Computed values

formula & symmetry & system & method & result \\
\hline
InGaAs$_{2}$(100) surface & Pca2$_{1}$, No. 29 & - & r2SCAN+rVV10 & γ$_{surf}$ 0.84 J m-2 \\
MgHf$_{15}$C$_{8}$N$_{8}$ & P1, No. 1 & - & DFT (LDA) & E$_{f}$ -1.55 eV atom⁻¹ \\
GdHf$_{16}$Ta(CN$_{2}$)$_{9}$N$_{18}$ & P3, No. 143 & - & DFT (r2SCAN) & volume per atom 12.4 Å³/atom \\
Ba$_{2}$Bi$_{2}$O$_{5}$ & Pnnm, No. 58 & element: O, temperature: 1200, vacancies: 2 & PET-MAD corrected by r2SCAN+U, by classical dynamics & log₁₀ D*(O) (value or upper bound, 1200 K, 2% O vacancies, MD with a DFT-corrected MLIP) -6.19 cm²/s; log₁₀ of the 1200 K O ionic conductivity σ (O vacancy fraction 2%, may be an upper limit) -0.75 log₁₀ of S/cm \\